Simulation summary

Q: What does PBEsol give for a (10-10) slab of Pt2ScLaGe2 (P-3m1, No. 164) (15.1 Å thick film)?
A: The surface energy is 1.80 J/m².

Q: What does HSE06 give for Ni2La2O5 (C2/c, No. 15)?
A: The mean distance from Ni to its 4 nearest neighbours is 1.946 Å.